{"compound": "WS2 doped to 10^20.5 cm⁻³ with tantalum, grown at 600 °C in 10^−3.5 bar of hydrogen with the anion chemical potential a fraction 0.3 of the way from the anion-poor to the anion-rich limit, and subsequently annealed at 425 °C", "method": "r2SCAN", "remark": "hydrogen from H2 or its compound with the anion, whichever gives it the lower chemical potential; an upper limit", "log10 of the compensating charge per cm³": 12}
{"compound": "10^18.9 cm⁻³ Ga-doped germanium grown at a temperature of 900 °C", "method": "r2SCAN", "remark": "an upper limit", "log10 of the compensating charge per cm³": 12}